formula, space group, case, functional, computed band-gap energy [eV]
MgAg2ZrSe4, No. 82, on the lattice of MgAg2TiSe4, AM05, 1.56